formula & system & theory & remark & pKa at 25 °C \\
\hline
proton dissociation step [Ca(NH$_2$OH)(H$_2$O)$_7$]^2+ <=> [Ca(NH$_2$OH)(OH)(H$_2$O)$_6$]^+ + H^+ in water & ligand, in any protonation state: hydroxylamine & ωB97M-V/C-PCM//B3LYP-D4 with no outer waters and a literature proton hydration energy & the same calculation in ωB97M-V/SMD missed its lab check & 9.3 \\